First-principles data

RPBE + harmonic transition-state theory on rescaled rev-vdW-DF2 geometries and vibrations gives sulfur in-diffusion at Rh(100) (S at 1.7 atoms/nm², initial state the most stable surface site, final state the most stable site 2.15–4.3 Å beneath the surface) (remark: not checked against measurements; the saddle leads to a state with a displaced host atom) a log10 of the rate constant in s⁻¹ (200 °C) of -35.8, a log10 of the rate constant in s⁻¹ (300 °C) of -27.3 and a log10 of the rate constant in s⁻¹ (400 °C) of -21.4.